Computed values

Calculations on a (10-10) slab of Al3Ni2Ti in #164 (d_slab = 4.8 Å) with PBE yield a WF of 4.41 eV.

Calculations on the (100) surface of WPtNi in Imm2 (4.1 Å film) with PBE yield a WF of 4.41 eV.

Calculations on a (110) slab of GaZn2Ni3 in #123 (d_slab = 3.9 Å) with PBE yield a WF of 4.47 eV.

Calculations on the (110) surface of FeNi2 in Pmmm (8.1 Å film) with PBEsol yield a WF of 5.09 eV.

With PBEsol, we obtain for a (010)-oriented film of Pt2GeSi (roughly 12 angstroms thick, using the ordered phase's crystallographic axes, outermost germanium atoms replaced by lead) a WF of 4.18 eV.

Calculations on the (100) surface of RuNi3 in Pmmn (6.2 Å film) with PBEsol yield a WF of 5.24 eV.

With PBEsol, we obtain for a (110) slab of Ti3Hf in #123 (d_slab = 10.6 Å) a WF of 4.07 eV.

With PBE, we obtain for a (100) slab of NbScSi2 in #31 (d_slab = 5.5 Å) a WF of 3.84 eV.

Calculations on a two-dimensional structure of C4AsP3Te2 with PBEsol (remark: doubtful) yield a WF of 4.76 eV.

With LDA, we obtain for a (010) slab of Al3Ni in #12 (d_slab = 6.9 Å) a WF of 4.27 eV.

With r2SCAN, we obtain for a (010) slab of TiWO4 in #65 (d_slab = 13.7 Å) a WF of 4.69 eV.

Calculations on a (110) slab of B2 AgLi (d_slab = 13.4 Å) with LDA yield a WF of 3.74 eV.